Q: What does r2SCAN on HSE06 geometries give for the Ge_Si-Zn_Si complex in diamond cubic silicon (charge -1, spin 1/2, about Cs symmetry, nucleus: Si with 4 Si at 2.36 Å, 3.81 Å from the atom with the most spin, mean of 2 alike) (remark: sensitive to the k-mesh; the isotropic part lacks core polarization)?
A: The isotropic hyperfine constant a(²⁹Si) is -19.5 MHz and the anisotropic part b of the silicon-29 hyperfine interaction (where A∥ = a + 2b) is -4.68 MHz.

Q: What does r2SCAN+rVV10 give for wurtzite Al0.67Sc0.33N with In on 4.17% of the cation sites (stress-free, one quasi-random Al30Sc16In2N48 cell, uniform polarization reversal through the layered hexagonal structure) (remark: this method missed its lab check; real films switch at far lower fields)?
A: The forward intrinsic coercive field (maximum-slope estimate from the switching path) is 13.2 MV/cm and the Ec,int from the path's maximum slope, backward direction is 13.5 MV/cm.

Q: What does PBEsol + transition-state theory with r2SCAN vibrations give for a monovacancy at the hcp-Ru(10-11) surface (bulk-terminated, minimum-surface-energy termination) (remark: the same calculation in r2SCAN missed its lab check on pure metals' adatoms)?
A: The log10 of the single-defect diffusivity in the [010] direction in cm² s⁻¹ at 300 °C is -11.9, the log10(δD_s / cm³ s⁻¹) at 100 °C along [010] is -42.6, the log10(δD_s / cm³ s⁻¹) at 300 °C along [010] is -30.9 and the log10(δD_s / cm³ s⁻¹) at 400 °C along [010] is -27.7.

Task: estimate the r²SCAN result for the Mo_i defect in wurtzite gallium nitride (P63mc, hexagonal) (lowest formation energy configuration for each q) (remark: not checked against measurements).
Answer: lowest principal value of the elastic dipole tensor for q = +1, EF = E_VBM (positive = expansive) 17.9 eV, middle of the three eigenvalues of the elastic dipole P, charge state q = +1, Fermi level pinned at the VBM, P > 0 for expansion 25.5 eV and highest elastic dipole principal value for the defect with charge +1, Fermi level at the top of the valence band (expansion positive) 25.5 eV

Q: What does rev-vdW-DF2 give for CC(C)O(ads) → CCO(ads) + C(ads) on Mo(321)?
A: The TS bond distance of the cleaving C–C bond is 2.15 Å, the ν_imag of the transition state (magnitude, slab frozen) is 232 cm⁻¹, the net charge on the adsorbate at the saddle point (Bader partitioning) is -2.52 e and the ZPE correction to Ea,fwd is -0.08 eV.

Q: What does r²SCAN give for a Zn atom (bonded to 4 O; 3.62 Å from the defect) at interstitial H (charge +1; as a hydroxyl; nearest metals Zn at 2.5 Å, Zn at 2.5 Å, Zn at 2.6 Å, Zn at 2.6 Å and Zn at 2.6 Å) in amorphous InZnO_x (In/Zn = 1/3) (remark: not checked against measurements; a learned potential made the glass; includes a lasting rearrangement of the glass; without the cell's charged background, about 0.2 eV higher per unit of positive charge; with the core hole its sign may differ)?
A: The initial-state zinc 1s core-electron binding energy minus its mean value in the film without defects is 0.03 eV and the defect-induced initial-state shift in the Zn 1s binding energy of the same atom is 0.10 eV.

Q: What does PBEsol on HSE06 geometries give for a Si dangling bond (backed by two Si and one O) (charge -1; 0.1 Å into the Si from the Si/SiO2 interface at the channel's lower face; nearest its centre are Si at 0.0 Å, O at 1.7 Å and Si at 2.4 Å) in a stack of HfO2/SiO2/(001) Si heterostructure (remark: atoms' shifts narrowly missed their lab check; one small model of the interface)?
A: The defect-induced initial-state Si 2p CLS of a single atom at 0.0 Å from the centre of the defect is -1.04 eV, the defect-induced initial-state O 1s CLS of a single atom at 1.7 Å from the centre of the defect is -0.68 eV, the defect-induced ΔEB(Si 2p) (initial state, averaged over 2 atoms 2.4 Å from the defect center) is -0.48 eV, the defect-induced initial-state Si 2p CLS of a single atom at 3.3 Å from the centre of the defect is -0.38 eV, the defect-induced ΔEB(Si 2p) (initial state, averaged over 2 atoms 3.9 Å from the defect center) is -0.32 eV and the defect-induced initial-state O 1s CLS of a single atom at 3.9 Å from the centre of the defect is 0.00 eV.

Q: What does r2SCAN on r2SCAN+rVV10 geometries give for an M-phase (P21/c) HfO2 (011) film with 8 layers of metal ions and vacuum on both sides (double-sided H2O adsorption, 1 per side per 37 Å² cell) (remark: not checked against measurements; sensitive to the arrangement of H)?
A: The magnitude of the vacuum-level offset between the two faces is 0.00 eV.

Task: estimate the r2SCAN with spin–orbit coupling + Boltzmann transport with a constant mean free path result for CaZnGe (P63/mmc, hexagonal) (crystal structure from r2SCAN) (remark: not checked against measurements).
Answer: three-axis-averaged transverse orbital Δρ/ρ(0) at Bℓ = 100 T nm (ℓ the mean free path) 2.5 %, three-axis-averaged transverse orbital Δρ/ρ(0) at Bℓ = 1000 T nm (ℓ the mean free path) 150 %, longitudinal orbital MR (three-axis average, field × mean free path = 100 T nm) 0.24 % and longitudinal orbital MR (three-axis average, field × mean free path = 1000 T nm) 4.0 %

Task: estimate the scalar-relativistic LDA result for an isolated Ru⁰–Ru⁰ atom pair (lowest-lying state found, classical elastic scattering, repulsive part of the interaction, vs. relative kinetic energy) (remark: not checked against measurements).
Answer: diffusion cross-section Q⁽¹⁾ at E = 100 eV 4.36 Å², diffusion cross-section Q⁽¹⁾ at E = 300 eV 2.98 Å², diffusion cross-section Q⁽¹⁾ at E = 1000 eV 1.78 Å² and diffusion cross-section Q⁽¹⁾ at E = 3000 eV 0.965 Å²

Task: estimate the rev-vdW-DF2 result for adsorbed AlF2 on Al-terminated RuAl(100).
Answer: net adsorbate charge (Bader partitioning of the electron density) -1.09 e, work function change upon adsorption at one adsorbate per 1.07 nm² 0.56 eV and highest unscaled harmonic adsorbate frequency ω_max 407 cm⁻¹

Task: estimate the r²SCAN result for an O atom (bonded to 3 Ga at 1.88 to 1.93 Å) in Ga2O3 in the amorphous phase (defect-free quenched configuration #3) (remark: such values missed their lab check; a learned potential made the glass).
Answer: electric quadrupole coupling constant C_Q of the O-17 nucleus 5.32 MHz and electric field gradient asymmetry parameter 0.26

Q: What does r2SCAN-D4//ωB97X-D3(BJ) give for the gas-phase dissociative electron attachment e⁻ + EtCOOH → CH2C(O)OH + CH3⁻ (parent molecule: propionic acid) (remark: not checked against measurements)?
A: The thermodynamic threshold energy at 0 K is 3.43 eV.

Task: estimate the CCSD(T)//ωB97X-D3(BJ) result for the gas-phase ion-pair formation e⁻ + c-C4H8 → C4H7⁺ (SMILES [CH]1CCC1) + H⁻ + e⁻ (parent molecule: cyclobutane) (remark: not checked against measurements).
Answer: thermodynamic threshold energy at 0 K 10.42 eV

Q: What does GGA-PBEsol give for rutile TiO2 with 2 Al for Ti and 1 O vacancy in 8 formula units (lowest arrangement found, (110) film strained 50% of the way to the lattice of SnO2, space group P1, the ideal rutile cell's axes a ≤ b, single domain at 0 K and fixed strain) (remark: the same calculation in r2SCAN+rVV10 missed its lab check; functionals disagree on whether it's polar; the field probably drives it into or near another form; the cell is polar, so this may be a frozen ferroelectric's response; its symmetry isn't settled; r2SCAN+rVV10 missed a lab check of how strain shifts anatase's soft mode; undoped rutile TiO2 comes out much too soft)?
A: The out-of-plane polarization change ΔP⊥ under a field of 1 MV/cm applied in the softer sense is 19.21 μC/cm2 and the electrostatic energy density stored at 1 MV/cm in the dielectrically softer direction along the film normal is 11.80 J/cm³.

Task: estimate the HSE06 (relaxed in HSE06) result for an intact O2 molecule in the interstitial space of amorphous In–Ga–Zn oxide (In/Ga/Zn = 1/4/1) (at a site next to a void, relaxing in charge state 0 to triplet O2 with one O not bonded to any metal and the other bonded to In at 2.62 Å, Fermi level at the CBM, relative to O2 gas) (remark: a learned potential made the glass; not checked against measurements, and a related check on crystals missed; without dispersion; one site in one model; includes a lasting rearrangement of the glass).
Answer: formation energy in charge state 0 1.69 eV